Compound  Space group  System  Functional  Remark  Bulk modulus B0 [GPa]
CoPd7  Fm-3m  on the lattice of CoFe7  SevenNet-0 (machine-learned potential)  -  317
Sr2Se3 (strontium selenide)  P-1  -  PET-OMAD-S (machine-learned potential)  -  41
Mg3LuTi2N3O3  C2/m  -  DFT (r2SCAN)  -  198
CdZn6Se7 (cadmium zinc selenide)  R3m  -  PET-OMat-S (machine-learned potential)  -  54
ordered Sc4Au3In0.5Ga0.5  C2/m  -  PET-OMAD-S (machine-learned potential)  -  100
Ta2RuGe2 (tantalum ruthenium germanide)  P4/mbm  -  PET-OMat-S (machine-learned potential)  -  188
AgYTe2 (silver yttrium telluride)  I-42d  -  PET-OMat-S (machine-learned potential)  -  34
Fe-Pd compound FePd5  P4/mmm  -  SevenNet-l3i5 (machine-learned potential)  -  166
TlUF6 (thallium uranium fluoride)  R-3  -  DFT (r2SCAN)  doubtful  19
NbRu  P4/nmm  -  SevenNet-l3i5 (machine-learned potential)  -  209
Li-Lu-Ni-Sn compound LiLuNiSn  F-43m  -  DFT (PBEsol)  -  101
Ca2HgO2Cl2  C2/m  -  MACE-MPA-0+D3(BJ) (machine-learned potential)  -  51